Compound & Case & Theory & Remark & Ru-C distance in the transition state (breaking bond) [Å] & C-H distance in the transition state (forming bond) [Å] & Magnitude of the transition state's imaginary frequency (rigid slab) [cm-1] & Net Bader charge on the adsorbate in the transition state [e] & Zero-point correction to the forward barrier [eV] \\
\hline
the reaction Ru(C2H5)Cp(CO)2* + H* → RuCp(CO)2* + C2H6* on Ru(0001) precovered with 10.1 H per nm² & 1.59 nm² cell & rev-vdW-DF2 & the barrier may be too high, as the path starts above the reactants' lowest state; the search may have missed a lower arrangement of the layer & 2.30 & 1.61 & 550 & -0.64 & -0.05 \\